AM05 predicts that a (010)-oriented surface of In2GaAlN4 (space group Cm, No. 8) (8.4 Å thick film) has an E_vac − E_CBM of 4.3 eV.
AM05 gives the (110) surface of SnGe (space group F-43m) (6.6 Å film, hydrogen-capped) an E_vac − E_CBM of 3.5 eV.
PBEsol+D3(BJ) predicts that a sheet of InGa3Se4 (space group P21/m) (2 layers) has an E_vac − E_CBM of 4.1 eV.
Measurements on SnO2 (rutile, P42/mnm) find an electron affinity of 4.5 eV (approximate, from conduction band minimum versus vacuum). HSE06@PBE predicts that a (100)-oriented surface of tetragonal rutile tin dioxide (14.5 Å thick film) has an E_vac − E_CBM of 6.7 eV.